## Cu native-oxide surrogate, Cu<sub>2</sub>O(100) with 5.6 bridging OH per square nanometer, reaction O-[C6H11]* + Hf(NMe2)4 → O-Hf(NMe2)3* + [C6H11]NMe2 (Hf(NMe2)4 = tetrakis(dimethylamido)hafnium) at a full inhibitor layer of 3-hexyne (bound by hexyne + H* → C6H11*; 2.8 per nm²), at a gas pressure of 10 Pa, in a 1.43 nm² simulation cell
transition-state theory on rev-vdW-DF2//r2SCAN+rVV10 results
remark: not checked against measurements; a higher saddle may lie on the way; from a constrained structure, not a true saddle; with estimated vibrations
log10 of the rate constant of the reaction from the adsorbed state in s⁻¹ (250 °C): -23.7